DFT results

Pm-3m CsPbF3(100) on I4/mmm Ba2ZrO4(001)
functional: r²SCAN+rVV10 with HSE06 band edges
remark: this method missed its lab check
conduction-band offset (CsPbF3 minus Ba2ZrO4): -0.71 eV

Hf-Ni-Al compound HfNi9Al2 (P4/mmm)
functional: r²SCAN + SOC
anisotropy constant K: -0.081 MJ/m³
magnetocrystalline energy: -0.017 meV per magnetic atom

tetragonal ZrO2(001) on a Cu3TaSe4(100) substrate
functional: r²SCAN+rVV10
ideal work of separation: 0.34 J/m²
interface dipole Δ: -1.11 eV

magnesium zinc vanadium oxide (Mg6ZnVO8) (P4/mmm)
functional: r2SCAN
slowest magnon speed: 0.66 km/s

samarium platinum germanide (SmPtGe) (Pnma)
functional: r2SCAN
main component Vzz of the EFG tensor at Pt: 15.2 ×10²¹ V/m²
electric field gradient asymmetry η at the platinum nucleus: 0.38

CdI2-type HfSe2, Ta substituting for Hf
functional: HSE06
PL band width W(300 K) for hole capture by the 0 state: 0.28 eV

Bi2O3 (Pbcn), holes
functional: r²SCAN + SOC
highest power factor normalised by the relaxation time at 600 K: 24 ×10¹⁰ W/(m K² s)
highest power factor normalised by the relaxation time at 900 K: 31 ×10¹⁰ W/(m K² s)

La-Au-Zn-Al compound La2AuZn4Al3 (P-4m2), 197Au Mössbauer spectroscopy
functional: r2SCAN
quadrupole splitting (QS) at the Au site: -0.46 mm/s
main component Vzz of the EFG tensor at Au: -4.37 ×10²¹ V/m²
electric field gradient asymmetry η at the gold nucleus: 0.00